Computed values

When dhcp Al in P63/mmc (+2.25% biaxial strain in the (0001) plane, other dimensions held) is calculated with EAM (force field), the wavenumber of the lowest-lying optical phonon at the Brillouin zone centre (negative if imaginary) is 72.55 1/cm.